First-principles data

At the PET-OMat-S (machine-learned potential) level, Ba4InGa5Si2 (Imm2) (remark: doubtful: the cell and its end members may not have kept one structure) shows an excess enthalpy over a mechanical mixture of P-6m2 Ba2Ga3Si and P-6m2 Ba2In3Si of 7.577 meV/atom.

At the r2SCAN level, Ba4In3Ga3Si2 (Imm2) (remark: doubtful: the cell and its end members may not have kept one structure) shows an excess enthalpy over a mechanical mixture of P-6m2 Ba2Ga3Si and P-6m2 Ba2In3Si of 5.262 meV/atom.